Computed values

- wurtzite GaN (space group P63mc), Ca on Ga's site next to Sc on Ga's site, charge +1, spin 1, about Cs symmetry, nucleus: Ga with 4 N at 1.93 to 1.95 Å, 4.66 Å from the atom with the most spin, mean of 2 alike: DD-PBE0 on HSE06 geometries (remark: the sign means little, as η is near 1) nuclear quadrupole coupling constant (NQCC) of gallium-69 5.02 MHz